Relaxed structures from a DFT study of interstitial O near the interface of orthorhombic Hf0.5Zr0.5O2(100) on amorphous SiO2

They can include metastable forms and reference structures, such as a clean host or a free molecule. Learned potentials proposed many of the starting structures, and made any amorphous part.

A periodic cell (Hf25O175Si37Zr25, charge +1, net moment 1 μB), relaxed in r2SCAN:
262
Lattice="11.3069 0 0 0.0483 11.343 0 0 0 25.8547" pbc="T T T"
O 11.057 10.35 0.043
O 2.86 5.93 0.061
O 6.751 1.058 0.171
O 4.738 7.717 0.209
O 9.318 1.889 0.288
O 0.337 6.732 0.346
O 7.184 8.799 0.286
O 2.389 10.771 0.307
O 4.89 4.142 0.412
Zr 9.118 4.109 0.948
Zr 2.437 1.83 0.971
Hf 1.084 4.928 0.984
Zr 11.331 8.634 1.136
Zr 4.646 5.885 1.271
Zr 6.88 10.706 1.295
Hf 10.49 0.63 1.443
Hf 5.919 2.789 1.362
Hf 8.26 7.399 1.393
Hf 3.64 9.515 1.371
O 4.279 1.563 1.79
O 10.925 3.656 1.837
O 6.586 6.228 1.833
O 1.95 8.404 1.756
O 8.818 10.743 1.75
O 7.707 3.325 2.43
O 2.044 3.408 2.447
O 0.977 1.081 2.479
O 9.968 7.929 2.53
O 5.387 10.113 2.491
O 3.215 5.59 2.611
O 8.9 5.622 2.579
O 4.196 7.943 2.737
O 11.081 10.231 2.67
O 6.521 1.042 2.753
O 0.728 6.099 2.939
O 5.31 4.02 3.013
O 7.533 8.659 2.983
O 3.051 10.718 3.005
O 9.815 1.612 3.135
Zr 0.283 2.857 3.649
Zr 2.43 7.313 3.628
Zr 4.694 0.561 3.698
Zr 7.082 5.117 3.655
Zr 9.309 9.695 3.722
Hf 7.99 1.822 4.037
Hf 3.455 4.09 4.015
Hf 10.324 6.308 4.014
Hf 5.713 8.579 4.028
Hf 1.264 10.899 4.009
O 3.517 2 4.453
O 10.35 4.243 4.512
O 5.861 6.526 4.48
O 1.281 8.799 4.46
O 8.116 11.098 4.527
O 0.53 1.29 5.049
O 7.321 3.565 5.067
O 2.79 5.818 5.103
O 9.605 8.096 5.051
O 5.091 10.345 5.062
O 1.708 3.561 5.237
O 8.504 5.834 5.224
O 6.19 1.302 5.324
O 3.991 8.079 5.304
O 10.765 10.388 5.266
O 4.703 4.249 5.716
O 0.228 6.529 5.701
O 7.001 8.816 5.702
O 2.514 11.085 5.701
O 9.186 2.015 5.774
Zr 2.338 1.81 6.312
Zr 9.132 4.089 6.321
Zr 4.605 6.343 6.314
Zr 0.109 8.629 6.283
Zr 6.888 10.901 6.319
Hf 10.392 0.636 6.637
Hf 8.161 7.421 6.613
Hf 3.685 9.681 6.638
Hf 5.882 2.892 6.683
Hf 1.39 5.138 6.668
O 6.466 6.228 7.114
O 1.956 8.559 7.124
O 4.172 1.733 7.188
O 10.982 3.975 7.164
O 8.717 10.825 7.175
O 0.861 1.126 7.608
O 9.934 7.951 7.644
O 7.654 3.437 7.734
O 3.169 5.66 7.696
O 5.446 10.231 7.683
O 11.068 10.218 7.834
O 2.025 3.393 7.947
O 8.815 5.691 7.854
O 4.306 7.983 7.889
O 6.566 1.16 7.978
O 0.78 6.264 8.345
O 7.551 8.552 8.342
O 9.799 1.751 8.429
O 5.262 3.957 8.425
O 3.096 10.82 8.381
Zr 6.975 5.225 8.94
Zr 2.537 7.433 8.905
Zr 9.249 9.736 8.91
Zr 4.785 0.641 8.989
Zr 0.211 2.889 8.975
Hf 10.245 6.425 9.202
Hf 1.25 10.827 9.161
Hf 5.734 8.705 9.316
Hf 7.966 1.931 9.372
Hf 3.451 4.039 9.377
O 5.723 6.609 9.693
O 1.233 8.768 9.651
O 10.336 4.359 9.829
O 3.56 1.969 10
O 8.311 11.276 9.973
O 0.664 1.216 10.119
O 9.64 8.158 10.247
O 2.755 5.827 10.272
O 5.177 10.464 10.281
O 7.329 3.705 10.426
O 8.442 5.983 10.418
O 10.745 10.386 10.377
O 6.218 1.457 10.643
O 1.633 3.547 10.645
O 3.924 8.208 10.56
O 0.039 6.55 11.031
O 7.057 8.954 10.955
O 4.691 4.3 11.063
O 2.282 10.832 11.133
O 9.197 2.208 11.154
Zr 2.211 1.546 11.54
Zr 9.069 4.285 11.519
Zr 4.482 6.41 11.475
Zr 0.178 8.674 11.469
Hf 10.033 0.414 11.688
Zr 6.776 10.962 11.71
Hf 1.26 5.269 11.88
Hf 8.274 7.567 11.86
Hf 5.93 3.045 12.135
O 6.418 6.392 12.169
O 1.876 8.226 12.297
Hf 3.396 9.518 12.333
O 10.896 3.991 12.531
O 0.306 1.479 12.617
O 8.505 11.113 12.61
O 3.039 5.802 12.86
O 9.93 8.192 12.899
O 3.507 0.961 12.982
O 8.811 5.815 13.016
O 11.02 10.336 12.964
O 5.217 10.379 13.122
O 6.117 1.267 13.161
O 7.477 3.816 13.24
O 4.648 7.756 13.202
O 1.918 3.267 13.295
Si 0.303 2.864 13.429
O 7.328 8.303 13.547
O 4.554 3.409 13.591
Si 6.141 7.255 13.589
Si 4.831 0.493 13.815
O 0.828 5.851 13.8
Si 10.38 9.285 14.04
Si 7.838 5.157 14.165
O 2.741 9.86 14.192
Si 3.187 3.496 14.411
Si 2.308 6.114 14.352
O 6.518 6.034 14.632
O 0.349 8.709 14.83
O 11.028 2.64 14.868
O 9.247 9.605 15.147
O 2.915 4.872 15.204
O 2.582 7.434 15.212
Si 1.918 8.917 15.198
O 4.788 0.652 15.44
O 2.886 2.329 15.495
O 8.715 4.949 15.498
O 0.371 0.233 15.975
Si 11.073 1.709 16.189
Si 4.125 1.813 16.395
O 9.549 7.326 16.421
O 9.526 1.524 16.615
O 5.088 3.127 16.553
Si 9.249 8.913 16.63
Si 9.449 5.741 16.719
O 1.83 9.522 16.717
O 10.846 4.976 17.026
Si 0.577 10.448 17.156
O 0.58 2.575 17.284
O 7.531 3.049 17.347
O 7.823 9.114 17.426
O 10.49 9.626 17.415
Si 6.069 3.561 17.765
O 3.691 1.396 17.907
Si 8.734 2.14 17.878
Si 11.138 3.767 18.081
O 6.131 5.143 18.136
O 8.684 5.558 18.115
O 0.886 11.276 18.514
O 8.111 0.92 18.718
O 9.792 3.07 18.698
Si 7.115 8.885 18.894
Si 7.376 5.785 18.994
O 5.584 2.748 19.079
O 5.501 9.049 19.178
O 0.776 4.281 19.261
O 7.338 7.351 19.308
Si 4.276 1.846 19.371
O 1.337 6.872 19.648
O 7.83 9.916 19.913
Si 8.475 0.024 20.005
Si 0.346 10.921 19.994
O 10.098 11.207 20.13
O 4.715 0.522 20.163
O 0.603 9.351 20.169
Si 1.178 5.4 20.316
O 3.337 2.661 20.434
O 7.506 5.008 20.4
O 3.133 8.687 20.425
Si 1.603 8.18 20.574
Si 4.739 8.783 20.604
O 2.595 5.069 21.005
O 1.027 0.474 21.109
O 5.091 4.427 21.247
O 7.981 0.823 21.296
O 5.261 7.436 21.347
Si 3.595 3.907 21.47
O 0.082 5.491 21.521
Si 4.694 0.141 21.74
Si 6.626 4.601 21.684
O 5.098 9.919 21.708
O 1.162 7.792 22.098
O 7.216 3.223 22.256
O 3.263 0.358 22.409
Si 7.239 1.629 22.441
Si 1.695 0.66 22.548
O 5.743 1.036 22.584
Si 0.417 6.492 22.749
O 6.633 5.781 22.813
Si 5.548 6.98 22.867
O 3.445 3.637 23.076
O 1.432 2.141 23.151
O 4.167 6.462 23.559
O 1.148 10.956 23.646
O 1.581 5.871 23.706
O 10.421 6.692 23.668
O 8.102 1.387 23.796
O 6.072 8.206 23.804
Si 2.546 2.812 24.154
Si 2.837 6.532 24.435
O 2.571 8.243 24.719
O 1.28 8.555 24.712
O 3.33 1.683 24.992
Si 1.072 11.072 25.243
Si 7.939 1.901 25.289
Si 10.21 6.414 25.269
Si 5.78 8.692 25.306
O 1.904 3.544 25.515
O 10.696 4.758 25.53
O 7.438 3.402 25.646
O 5.164 10.138 25.734
O 0.63 1.22 25.806
O 8.66 5.891 25.819
O 9.709 7.984 25.827

A periodic cell (Hf25O175Si37Zr25), relaxed in r2SCAN:
262
Lattice="11.3069 0 0 0.0483 11.343 0 0 0 25.8547" pbc="T T T"
O 0.713 1.015 0.026
O 2.905 5.912 0.11
O 6.716 1.075 0.193
O 9.317 1.913 0.244
O 4.987 7.502 0.186
O 0.363 6.812 0.285
O 7.257 8.849 0.255
O 4.91 4.093 0.364
Hf 3.317 9.004 0.666
Zr 9.136 4.123 0.929
Hf 1.122 4.982 0.953
Zr 11.279 8.764 0.977
Zr 2.46 1.787 1.085
Zr 4.699 5.778 1.299
Zr 6.805 10.682 1.282
Hf 5.967 2.816 1.385
Hf 8.286 7.399 1.378
Hf 10.43 0.678 1.456
O 2.903 10.926 1.619
O 10.937 3.635 1.797
O 6.649 6.186 1.829
O 1.792 8.279 1.83
O 4.307 1.73 1.911
O 8.715 10.832 1.858
O 7.74 3.396 2.435
O 0.912 1.155 2.54
O 2.061 3.444 2.47
O 9.978 7.974 2.488
O 8.947 5.652 2.563
O 4.149 8.077 2.571
O 5.479 10.264 2.623
O 11.052 10.277 2.587
O 3.236 5.654 2.657
O 6.552 1.174 2.769
O 0.71 6.014 2.939
O 5.311 4.124 2.985
O 7.513 8.626 2.964
O 3.029 10.915 3.073
O 9.794 1.669 3.157
Zr 0.274 2.938 3.635
Zr 7.097 5.182 3.648
Zr 2.453 7.393 3.578
Zr 4.796 0.664 3.729
Zr 9.245 9.722 3.675
Hf 3.444 4.142 4.028
Hf 10.336 6.355 3.974
Hf 5.629 8.661 3.952
Hf 1.132 10.967 4.033
Hf 8.001 1.876 4.053
O 5.809 6.579 4.437
O 3.543 2.069 4.521
O 10.303 4.279 4.518
O 1.24 8.854 4.461
O 8.092 11.134 4.554
O 9.585 8.143 5.036
O 0.481 1.361 5.077
O 7.3 3.613 5.072
O 2.765 5.868 5.119
O 5.038 10.409 5.103
O 1.692 3.609 5.244
O 8.482 5.891 5.208
O 3.942 8.142 5.227
O 10.713 10.447 5.239
O 6.188 1.341 5.351
O 4.703 4.31 5.726
O 0.196 6.565 5.708
O 6.958 8.857 5.672
O 2.464 11.121 5.66
O 9.16 2.065 5.812
Zr 0.085 8.663 6.25
Zr 2.328 1.854 6.296
Zr 9.117 4.147 6.309
Zr 4.587 6.404 6.267
Zr 6.872 10.914 6.317
Hf 10.369 0.687 6.643
Hf 8.134 7.473 6.579
Hf 3.655 9.732 6.618
Hf 5.867 2.941 6.685
Hf 1.38 5.186 6.658
O 6.444 6.268 7.098
O 1.934 8.587 7.111
O 4.153 1.778 7.207
O 10.964 4.016 7.169
O 8.697 10.87 7.189
O 0.844 1.163 7.614
O 9.904 7.993 7.634
O 7.635 3.478 7.738
O 3.162 5.7 7.696
O 5.416 10.271 7.695
O 8.792 5.736 7.841
O 4.29 8.027 7.849
O 11.051 10.252 7.814
O 2.01 3.433 7.947
O 6.545 1.198 7.992
O 0.764 6.302 8.346
O 7.522 8.603 8.326
O 9.783 1.783 8.446
O 5.247 3.992 8.435
O 3.066 10.863 8.359
Zr 6.953 5.267 8.921
Zr 2.522 7.468 8.881
Zr 9.233 9.768 8.893
Zr 4.764 0.678 8.982
Zr 0.197 2.927 8.965
Hf 1.223 10.864 9.144
Hf 10.223 6.461 9.182
Hf 5.707 8.746 9.3
Hf 7.943 1.967 9.367
Hf 3.432 4.08 9.366
O 1.213 8.8 9.639
O 5.693 6.648 9.683
O 10.315 4.393 9.825
O 3.543 2.004 10.012
O 8.3 11.31 9.988
O 0.649 1.25 10.116
O 9.617 8.189 10.236
O 2.732 5.863 10.268
O 5.149 10.498 10.284
O 7.305 3.739 10.419
O 8.418 6.016 10.403
O 10.725 10.418 10.364
O 3.9 8.244 10.549
O 1.61 3.581 10.648
O 6.2 1.487 10.65
O 7.032 8.984 10.946
O 11.322 6.58 11.024
O 4.667 4.334 11.069
O 2.255 10.857 11.124
O 9.169 2.24 11.16
Zr 0.158 8.703 11.45
Zr 2.184 1.575 11.533
Zr 9.048 4.313 11.502
Zr 4.457 6.443 11.466
Hf 9.992 0.438 11.677
Zr 6.75 10.989 11.706
Hf 8.249 7.591 11.841
Hf 1.234 5.299 11.872
Hf 5.9 3.066 12.124
O 6.397 6.411 12.16
O 1.853 8.251 12.289
Hf 3.366 9.55 12.32
O 10.873 4.016 12.531
O 0.271 1.5 12.609
O 8.474 11.142 12.621
O 3.016 5.823 12.857
O 9.91 8.203 12.88
O 3.467 0.959 12.984
O 8.787 5.835 13.004
O 10.984 10.354 12.954
O 5.192 10.389 13.115
O 6.076 1.285 13.165
O 7.448 3.832 13.226
O 4.628 7.77 13.201
O 1.893 3.273 13.303
Si 0.274 2.882 13.425
O 7.307 8.322 13.536
O 4.526 3.416 13.594
Si 6.124 7.271 13.58
Si 4.795 0.498 13.812
O 0.806 5.867 13.802
Si 10.351 9.293 14.024
Si 7.819 5.166 14.148
O 2.717 9.871 14.191
Si 2.288 6.126 14.35
Si 3.163 3.5 14.417
O 6.512 6.054 14.627
O 0.322 8.724 14.819
O 11.005 2.654 14.868
O 9.21 9.581 15.133
O 2.895 4.883 15.203
O 2.553 7.447 15.215
Si 1.89 8.931 15.195
O 4.736 0.623 15.441
O 2.868 2.339 15.51
O 8.707 4.914 15.469
O 0.334 0.232 15.947
Si 11.066 1.719 16.186
Si 4.083 1.774 16.414
O 9.537 7.288 16.399
O 9.53 1.533 16.642
O 5.092 3.046 16.596
Si 9.213 8.871 16.607
Si 9.436 5.703 16.695
O 1.784 9.535 16.717
O 10.838 4.961 17.032
Si 0.511 10.447 17.136
O 0.593 2.58 17.273
O 7.786 9.034 17.404
O 10.44 9.601 17.397
O 7.527 2.962 17.455
Si 6.049 3.445 17.836
O 3.623 1.349 17.92
Si 8.777 2.099 17.95
Si 11.165 3.766 18.096
O 8.638 5.495 18.064
O 6.084 5.032 18.184
O 0.747 11.313 18.483
O 9.834 3.056 18.738
O 8.238 0.844 18.795
Si 7.134 8.8 18.899
Si 7.355 5.691 18.985
O 5.555 2.59 19.121
O 5.545 9.021 19.24
O 0.815 4.295 19.259
O 7.315 7.257 19.294
Si 4.197 1.752 19.409
O 1.408 6.856 19.691
O 7.948 9.782 19.886
Si 0.367 10.929 20.004
O 0.717 9.373 20.128
Si 8.565 11.254 20.078
O 4.523 0.403 20.213
Si 1.246 5.379 20.349
O 10.13 11.141 20.34
O 7.535 4.89 20.367
O 3.31 2.614 20.473
O 3.195 8.655 20.472
Si 1.659 8.178 20.606
Si 4.794 8.727 20.672
O 1.12 0.552 21.006
O 2.654 5.019 21.04
O 7.849 0.62 21.34
O 5.124 4.32 21.274
O 5.303 7.36 21.377
Si 3.62 3.835 21.531
O 0.167 5.471 21.562
Si 6.671 4.494 21.668
Si 4.589 0.054 21.804
O 5.143 9.871 21.774
O 1.165 7.827 22.115
O 7.26 3.102 22.203
O 3.159 0.16 22.529
Si 1.612 0.627 22.532
Si 7.162 1.521 22.451
O 5.621 1.038 22.581
O 6.737 5.681 22.772
Si 0.513 6.488 22.783
Si 5.61 6.844 22.885
O 3.479 3.498 23.12
O 1.437 2.085 23.206
O 0.75 10.988 23.462
O 4.286 6.229 23.577
O 1.69 5.915 23.734
O 10.487 6.702 23.655
O 8.02 1.298 23.811
O 6.189 8.085 23.774
Si 2.566 2.712 24.227
Si 2.969 6.599 24.469
O 2.929 8.176 24.708
O 3.298 1.55 25.085
Si 0.591 10.966 25.056
Si 10.246 6.426 25.248
Si 7.912 1.889 25.283
Si 5.884 8.59 25.263
O 10.743 4.785 25.526
O 7.453 3.406 25.622
O 1.916 3.482 25.553
O 1.516 9.837 25.736
O 5.111 9.97 25.67
O 10.479 10.509 25.733
O 8.691 5.89 25.793
O 9.692 7.986 25.768

A periodic cell (Hf25O175Si37Zr25, charge -1, net moment 1 μB), relaxed in r2SCAN:
262
Lattice="11.3069 0 0 0.0483 11.343 0 0 0 25.8547" pbc="T T T"
O 5.212 7.323 0.07
O 10.801 10.487 0.07
O 6.748 1.003 0.197
O 2.911 5.98 0.175
O 9.297 1.918 0.282
O 7.31 8.851 0.252
O 4.847 4.043 0.434
O 0.29 6.723 0.418
O 2.375 10.934 0.38
Zr 2.392 1.796 0.873
Zr 9.109 4.098 0.947
Hf 1.102 4.943 0.948
Zr 11.307 8.703 1.044
Hf 3.533 9.48 1.222
Zr 4.698 5.788 1.305
Zr 6.864 10.635 1.334
Hf 10.499 0.686 1.428
Hf 5.896 2.724 1.392
Hf 8.257 7.381 1.407
O 4.234 1.519 1.781
O 10.924 3.641 1.815
O 6.64 6.156 1.924
O 1.861 8.44 1.879
O 8.78 10.819 1.852
O 2.04 3.422 2.437
O 0.96 1.108 2.504
O 7.693 3.305 2.451
O 5.309 10.121 2.473
O 8.937 5.585 2.593
O 4.208 7.918 2.608
O 9.919 7.931 2.551
O 3.242 5.601 2.687
O 11.07 10.244 2.66
O 6.474 1.035 2.794
O 7.474 8.717 2.937
O 5.293 4.001 3.027
O 0.736 6.077 2.992
O 3.004 10.69 3.033
O 9.804 1.65 3.176
Zr 0.28 2.871 3.63
Zr 2.427 7.335 3.573
Zr 4.613 0.534 3.658
Zr 7.086 5.098 3.668
Zr 9.304 9.715 3.689
Hf 7.973 1.806 4.037
Hf 3.424 4.092 4.021
Hf 10.322 6.325 4.001
Hf 5.655 8.585 3.973
Hf 1.238 10.9 3.991
O 3.484 1.995 4.473
O 10.337 4.248 4.536
O 5.83 6.528 4.483
O 1.245 8.791 4.508
O 8.102 11.095 4.561
O 0.516 1.302 5.067
O 7.309 3.547 5.094
O 2.758 5.829 5.145
O 9.576 8.11 5.067
O 5.069 10.34 5.057
O 8.476 5.84 5.225
O 1.688 3.57 5.254
O 3.948 8.093 5.252
O 10.729 10.402 5.267
O 6.168 1.294 5.364
O 4.692 4.256 5.733
O 0.172 6.527 5.748
O 6.96 8.806 5.687
O 2.485 11.091 5.723
O 9.167 2.021 5.804
Zr 2.318 1.816 6.302
Zr 9.129 4.096 6.305
Zr 4.584 6.354 6.277
Zr 0.089 8.636 6.266
Zr 6.869 10.891 6.298
Hf 10.383 0.645 6.624
Hf 8.143 7.436 6.591
Hf 3.664 9.688 6.616
Hf 5.875 2.891 6.679
Hf 1.378 5.154 6.664
O 6.444 6.237 7.12
O 1.943 8.559 7.137
O 4.149 1.75 7.207
O 10.967 3.98 7.185
O 8.697 10.845 7.192
O 0.841 1.142 7.63
O 3.163 5.668 7.719
O 9.903 7.973 7.66
O 5.414 10.248 7.683
O 7.641 3.45 7.752
O 11.058 10.229 7.835
O 8.801 5.706 7.853
O 4.298 7.994 7.871
O 6.545 1.173 8.006
O 2.009 3.406 7.959
O 7.526 8.58 8.34
O 5.254 3.967 8.445
O 0.77 6.28 8.366
O 3.075 10.827 8.389
O 9.783 1.762 8.456
Zr 6.957 5.244 8.921
Zr 2.522 7.453 8.888
Zr 9.233 9.76 8.896
Zr 4.758 0.658 8.979
Zr 0.19 2.908 8.971
Hf 10.225 6.452 9.189
Hf 1.229 10.854 9.156
Hf 5.715 8.731 9.299
Hf 7.945 1.955 9.368
Hf 3.436 4.069 9.358
O 5.706 6.634 9.699
O 1.226 8.794 9.663
O 10.319 4.385 9.836
O 3.54 1.992 10.006
O 8.297 11.302 9.992
O 0.64 1.236 10.143
O 2.742 5.853 10.282
O 9.623 8.184 10.253
O 5.166 10.486 10.286
O 7.311 3.734 10.443
O 8.423 6.012 10.414
O 10.728 10.41 10.376
O 3.906 8.233 10.563
O 6.202 1.485 10.661
O 1.612 3.575 10.65
O 11.328 6.58 11.035
O 7.038 8.979 10.958
O 4.67 4.323 11.075
O 2.281 10.866 11.144
O 9.18 2.241 11.17
Zr 2.197 1.585 11.536
Zr 9.06 4.316 11.511
Zr 4.476 6.433 11.467
Zr 0.161 8.701 11.459
Hf 10.021 0.451 11.68
Zr 6.768 10.994 11.704
Hf 8.262 7.596 11.847
Hf 1.252 5.303 11.87
Hf 5.927 3.08 12.131
O 6.411 6.413 12.176
O 1.855 8.264 12.312
Hf 3.385 9.542 12.316
O 10.885 4.033 12.535
O 0.286 1.52 12.646
O 8.497 11.146 12.616
O 3.023 5.851 12.861
O 9.912 8.229 12.9
O 3.498 1.036 12.99
O 8.805 5.852 13.013
O 11.01 10.374 12.957
O 5.189 10.425 13.12
O 6.112 1.306 13.175
O 4.642 7.784 13.205
O 1.917 3.321 13.288
O 7.473 3.849 13.258
Si 0.302 2.917 13.435
O 7.316 8.336 13.546
O 4.562 3.47 13.609
Si 6.135 7.284 13.587
Si 4.815 0.542 13.811
O 0.81 5.898 13.798
Si 10.359 9.33 14.028
Si 7.84 5.196 14.165
O 2.728 9.908 14.184
Si 2.288 6.169 14.346
Si 3.184 3.557 14.404
O 6.521 6.072 14.641
O 0.324 8.767 14.838
O 11.073 2.751 14.901
O 9.224 9.653 15.135
O 2.903 4.932 15.201
O 2.551 7.489 15.218
Si 1.896 8.978 15.193
O 4.769 0.702 15.44
O 2.877 2.396 15.496
O 8.731 5.009 15.498
O 0.386 0.337 15.968
Si 11.105 1.816 16.218
Si 4.113 1.869 16.391
O 9.542 7.39 16.444
O 9.553 1.618 16.624
O 5.087 3.176 16.56
Si 9.234 8.981 16.625
Si 9.444 5.803 16.73
O 1.806 9.601 16.71
O 10.843 5.054 17.068
Si 0.56 10.54 17.145
O 0.588 2.678 17.337
O 7.532 3.097 17.349
O 7.807 9.179 17.419
O 10.47 9.719 17.395
Si 6.067 3.592 17.779
O 3.665 1.453 17.898
Si 8.742 2.201 17.889
Si 11.127 3.858 18.144
O 8.659 5.601 18.109
O 6.118 5.169 18.175
O 0.788 0.058 18.487
O 8.131 0.963 18.709
O 9.777 3.136 18.728
Si 7.105 8.942 18.893
Si 7.367 5.831 19.014
O 5.594 2.741 19.069
O 5.496 9.107 19.18
O 7.332 7.404 19.287
Si 4.254 1.885 19.369
O 0.703 4.39 19.36
O 1.294 6.963 19.71
O 7.839 9.965 19.904
Si 8.471 0.077 20.014
Si 0.347 11.034 19.986
O 4.655 0.548 20.149
O 0.641 9.467 20.095
O 10.091 11.27 20.164
O 3.335 2.73 20.417
O 7.538 5.08 20.426
Si 1.208 5.495 20.4
O 3.135 8.745 20.431
Si 1.589 8.293 20.601
Si 4.74 8.832 20.617
O 2.69 5.168 20.921
O 1.034 0.607 21.068
O 5.139 4.437 21.191
O 7.94 0.878 21.285
O 5.278 7.482 21.331
Si 3.629 3.982 21.445
Si 4.652 0.19 21.738
Si 6.642 4.655 21.703
O 0.258 5.57 21.708
O 5.104 9.98 21.704
O 1.094 8.001 22.116
O 7.245 3.277 22.267
O 3.222 0.388 22.399
Si 7.21 1.681 22.447
Si 1.66 0.759 22.546
O 5.696 1.127 22.545
O 6.593 5.821 22.827
Si 0.504 6.684 22.878
Si 5.534 7.056 22.881
O 3.471 3.747 23.046
O 1.462 2.272 23.083
O 4.139 6.63 23.568
O 1.046 11.1 23.599
O 10.437 6.757 23.709
O 6.181 8.299 23.714
O 8.047 1.393 23.802
O 1.669 6.302 23.91
Si 2.573 2.901 24.113
Si 2.966 6.907 24.682
O 3.359 1.757 24.923
O 1.049 9.115 25.104
O 3.045 8.452 25.205
Si 1.004 10.869 25.21
Si 7.904 1.882 25.31
Si 10.206 6.412 25.295
Si 5.915 8.596 25.275
O 1.888 3.593 25.462
O 10.684 4.753 25.508
O 7.388 3.375 25.671
O 0.626 1.163 25.784
O 8.644 5.872 25.829
O 9.672 7.962 25.842
O 5.188 9.969 25.767
